Crystal & Space group & Case & Functional & Result \\
\hline
CdZn4S5 & Imm2 & - & PBEsol & heat of formation -0.78 eV/atom \\
Ti2Mo3 & C2/m, #12 & (1 0 0)-oriented surface, 12.7 Å thick film & r²SCAN+rVV10 & work function φ 3.56 eV \\